First-principles data

compound  space group  system  theory  remark  result
MnV3Cr3Ru  Pmmm  -  HSE  doubtful: a missing or small moment may come from starting with too little spin, or none  formation energy 0.4 eV per atom
W2Mo2STe7  P3m1  Sn substituting for W (next to 6 Te), 1 in 6  r2SCAN+rVV10  -  substitution energy 3.0 eV
Hf5Ru4Ni  P4/mmm  -  GGA-PBEsol  -  lowest optical phonon at the zone centre (negative if imaginary) 46.87 cm⁻¹
Sc3In5  Cmmm  gallium on the indium site (site 3 of 3), 1/20 substitution  GGA-PBEsol  -  substitution energy 0.0 eV
ordered In0.4Al0.6Sb(100) surface  I-4m2  film thickness 4.5 Å  GGA-PBEsol  -  ionization energy 5.0 eV
Rb2LiTiCl6(10-10) surface  P-3m1  film thickness 12.1 Å  SOGGA  -  largest spin moment on one atom 0.850 μB
magnesium tantalate  P42/mnm  cadmium on the tantalum site, 1/8 substitution  PBEsol+SOC  doubtful: the moment doesn't fit the electron count, so bands are partly filled on this k-mesh  net spin moment of the cell 2.026 μB; largest spin moment on one atom 0.251 μB; largest orbital moment on one atom, in size 0.019 μB
ZrTaCoSi2(100) surface  I-4m2  film thickness 3.8 Å  r²SCAN  doubtful  surface energy 2.0 J/m²
AlB2P2As(100) surface  I-4m2  film thickness 8.6 Å  HSE12  -  computed smallest direct gap 1.234 eV
In5AlAs5Sb  P3m1  neutral In interstitial, 36-atom cell, from the pure elements  r²SCAN  -  formation energy 2.5 eV
UH2O4  Cmce  neptunium on the uranium site, 1/8 substitution  r²SCAN  doubtful: it includes the strain energy of another functional's geometry  substitution energy 1.1 eV
AgCrTiS4  P2/m  cadmium on the chromium site, 1/4 substitution  r²SCAN  doubtful: the moment doesn't fit the electron count, so bands are partly filled on this k-mesh  net spin moment of the cell 8.347 μB; largest spin moment on one atom 2.848 μB
InAlS2Se  Cmc21  -  HSE06+D3  -  hole mass (harmonic mean over directions) 0.878 m_e
MgInVCl6  P312  -  optB88-vdW  doubtful: it includes the strain energy of another functional's geometry  formation energy -1.7 eV per atom
Pd3Se2  Cmcm  -  GGA-PBEsol  -  bulk modulus 143 GPa
scheelite-type scandium vanadate  -  bismuth on the scandium site, 1/8 substitution  r2SCAN+D3(BJ)-ATM  -  substitution energy 6.6 eV
titanite-type CaAlSiO4F  -  germanium on the aluminum site, 1/6 substitution  HSE  -  computed widest gap near the Fermi level 3.551 eV; computed gap between filled and empty levels 1.558 eV; net spin moment of the cell 1 μB; largest spin moment on one atom 0.314 μB
europium(II) iodide  Pbca  -  HSE  -  largest spin moment on one atom 6.983 μB
TaNbNiSi2  Cm  -  BLYP  -  computed band gap 0.0 eV
Cd3Hg2Se4Te  P1  zinc on the mercury site (next to 2 Se and 2 Te), 1/6 substitution  GGA-PBEsol  -  substitution energy -0.7 eV
CaMnCl6  C2  neutral chlorine vacancy (site 2 of 3), 32 atoms/cell  rVV10  -  net spin moment of the cell 13 μB; largest spin moment on one atom 3.481 μB
Ti2Mo6Al  C2/m  (110) surface, 8.3 Å film  r²SCAN  -  density of states within about 0.2 eV of the Fermi level 0.949 states/eV per atom
HfCoNi3Ga3  I212121  -  r²SCAN  -  volume 13 Å³ per atom
Cr5Co(100) surface  Cmmm  film thickness 7.9 Å  r²SCAN  doubtful: it includes the strain energy of another functional's geometry  surface energy 2.9 J/m²